Calculated properties

compound, space group, theory, result
YPuO5, C2/c, DFT-r2SCAN, electron density of states mass 4.3 m_e; effective density of conduction states at 300 K 2.2e+20 per cm³; distance to the next conduction band of its spin 0.02 eV; hole mass 3.2 m_e; hole density of states mass 7.0 m_e; effective density of valence states at 300 K 4.6e+20 per cm³
Cu2CdI4, P-42m, r²SCAN+rVV10, electron density of states mass 0.24 m_e; effective density of conduction states at 300 K 3e+18 per cm³; distance to the next conduction band 1.35 eV; hole mass 1.3 m_e; hole density of states mass 3.2 m_e; effective density of valence states at 300 K 1.5e+20 per cm³
BiNiO3, P2_1/m, r²SCAN+U, electron density of states mass 5.3 m_e; effective density of conduction states at 300 K 3e+20 per cm³; distance to the next conduction band of its spin 0.01 eV; hole mass 3.8 m_e; hole density of states mass 6.8 m_e; effective density of valence states at 300 K 4.5e+20 per cm³
RbBaVSe4, P21/m, r²SCAN+rVV10, electron density of states mass 3.5 m_e; effective density of conduction states at 300 K 1.7e+20 per cm³; distance to the next conduction band 0.01 eV; hole mass 1.2 m_e; hole density of states mass 2.6 m_e; effective density of valence states at 300 K 1.1e+20 per cm³
Li3PaO4, I4/mmm, DFT-r2SCAN, electron density of states mass 19 m_e; effective density of conduction states at 300 K 2.1e+21 per cm³; distance to the next conduction band 0.12 eV; hole mass 1.8 m_e; hole density of states mass 2.3 m_e; effective density of valence states at 300 K 8.6e+19 per cm³
Ba2InAlO5, Imma, DFT-r2SCAN, electron density of states mass 0.31 m_e; effective density of conduction states at 300 K 4.4e+18 per cm³; distance to the next conduction band 1.46 eV; hole mass 0.73 m_e; hole density of states mass 1.9 m_e; effective density of valence states at 300 K 6.8e+19 per cm³
TlTcF6, R-3m, DFT-r2SCAN, electron density of states mass 3.0 m_e; effective density of conduction states at 300 K 1.3e+20 per cm³; distance to the next conduction band of its spin 3.73 eV; distance to the conduction bottom of the other spin 1.05 eV; hole mass 12 m_e; hole density of states mass 11 m_e
ErYCu2O2S2, P4mm, DFT-r2SCAN, electron density of states mass 0.36 m_e; effective density of conduction states at 300 K 5.5e+18 per cm³; distance to the next conduction band 0.54 eV; hole mass 1.2 m_e; hole density of states mass 2.8 m_e; effective density of valence states at 300 K 1.2e+20 per cm³
CsAcMo2O7, P4/mmm, r²SCAN+U, electron density of states mass 8.9 m_e; effective density of conduction states at 300 K 6.7e+20 per cm³; distance to the next conduction band of its spin 0.00 eV; hole mass 2.3 m_e; hole density of states mass 5.7 m_e; effective density of valence states at 300 K 3.4e+20 per cm³
BaAl4O7, C2/c, DFT-r2SCAN, electron density of states mass 0.44 m_e; effective density of conduction states at 300 K 7.2e+18 per cm³; distance to the next conduction band 1.88 eV; hole mass 1.9 m_e; hole density of states mass 8.0 m_e; effective density of valence states at 300 K 5.7e+20 per cm³
C32H26F10N2O4, P-1, r²SCAN+rVV10, electron density of states mass 14 m_e; effective density of conduction states at 300 K 1.3e+21 per cm³; distance to the next conduction band 0.89 eV; hole mass 26 m_e; hole density of states mass 14 m_e; effective density of valence states at 300 K 1.3e+21 per cm³
orthorhombic BiCrO3, -, r²SCAN+U, electron density of states mass 0.68 m_e; effective density of conduction states at 300 K 1.4e+19 per cm³; distance to the next conduction band of its spin 0.00 eV; hole mass 1.3 m_e; hole density of states mass 1.7 m_e; effective density of valence states at 300 K 5.7e+19 per cm³
(H3O)Sc(H5O2)F5·2H2O, Pc, r²SCAN+rVV10, electron density of states mass 13 m_e; effective density of conduction states at 300 K 1.1e+21 per cm³; distance to the next conduction band 0.00 eV; hole mass 12 m_e; hole density of states mass 10 m_e; effective density of valence states at 300 K 8.3e+20 per cm³
KCoFe(PO4)2, P2_1/c, r²SCAN+U, electron density of states mass 14 m_e; effective density of conduction states at 300 K 1.3e+21 per cm³; distance to the next conduction band of its spin 0.00 eV; distance to the conduction bottom of the other spin 1.38 eV; hole mass 18 m_e; hole density of states mass 8.7 m_e
TbInO3, P6_3cm, DFT-r2SCAN, electron density of states mass 0.38 m_e; effective density of conduction states at 300 K 6e+18 per cm³; distance to the next conduction band 0.90 eV; hole mass 2.6 m_e; hole density of states mass 8.0 m_e; effective density of valence states at 300 K 5.7e+20 per cm³
NaCaMn3Si5O14(OH), P-1, r²SCAN+U, electron density of states mass 0.45 m_e; effective density of conduction states at 300 K 7.6e+18 per cm³; distance to the next conduction band of its spin 1.06 eV; hole density of states mass 21 m_e; effective density of valence states at 300 K 2.4e+21 per cm³; distance to the next valence band of its spin 0.00 eV
CsRb2KCl4, P2/m, r²SCAN+rVV10, electron density of states mass 0.43 m_e; effective density of conduction states at 300 K 7.2e+18 per cm³; distance to the next conduction band 0.74 eV; hole mass 3.8 m_e; hole density of states mass 12 m_e; effective density of valence states at 300 K 1e+21 per cm³
CaLaPuO6, P-31c, DFT-r2SCAN, electron density of states mass 33 m_e; effective density of conduction states at 300 K 4.8e+21 per cm³; distance to the next conduction band of its spin 0.02 eV; hole mass 3.0 m_e; hole density of states mass 3.5 m_e; effective density of valence states at 300 K 1.7e+20 per cm³
SrPbHf2O6, Imm2, DFT-r2SCAN, electron density of states mass 0.93 m_e; effective density of conduction states at 300 K 2.3e+19 per cm³; distance to the next conduction band 0.51 eV; hole mass 2.3 m_e; hole density of states mass 4.1 m_e; effective density of valence states at 300 K 2.1e+20 per cm³
Li3Tb2YSe6, C2/m, DFT-r2SCAN, electron density of states mass 1.2 m_e; effective density of conduction states at 300 K 3.1e+19 per cm³; distance to the next conduction band 0.55 eV; hole mass 0.77 m_e; hole density of states mass 2.1 m_e; effective density of valence states at 300 K 7.5e+19 per cm³
Rb2Ni2PoO6, C2/m, r²SCAN+U, electron density of states mass 0.72 m_e; effective density of conduction states at 300 K 1.5e+19 per cm³; distance to the next conduction band of its spin 0.51 eV; hole mass 18 m_e; hole density of states mass 11 m_e; effective density of valence states at 300 K 9.7e+20 per cm³
Ra2In2O5, Ima2, DFT-r2SCAN, electron density of states mass 0.23 m_e; effective density of conduction states at 300 K 2.7e+18 per cm³; distance to the next conduction band 2.62 eV; hole mass 0.78 m_e; hole density of states mass 1.9 m_e; effective density of valence states at 300 K 6.4e+19 per cm³
Cd3PI2Br, Pm, r²SCAN+rVV10, electron density of states mass 0.22 m_e; effective density of conduction states at 300 K 2.5e+18 per cm³; distance to the next conduction band 0.87 eV; hole mass 0.58 m_e; hole density of states mass 1.1 m_e; effective density of valence states at 300 K 3.1e+19 per cm³
PbSe2, Pnnm, r²SCAN+rVV10, electron density of states mass 1.1 m_e; effective density of conduction states at 300 K 2.7e+19 per cm³; distance to the next conduction band 0.00 eV; hole mass 0.45 m_e; hole density of states mass 0.88 m_e; effective density of valence states at 300 K 2.1e+19 per cm³